Ge(100)-(2×1):Cl (one Cl on each dimer atom) with 6.3 Cl per nm² replaced by F (1.28 nm² slab cell) was studied in r2SCAN+rVV10 (remark: from a provisional projection), where its back-bond strength as mean ICOHP before modification, Ge–Ge bonds that stay intact at surface Ge bonding to 1 added F equals -4.98 eV and its mean ICOHP per intact Ge–Ge back bond in the modified surface, surface Ge carrying 1 added F equals -5.14 eV.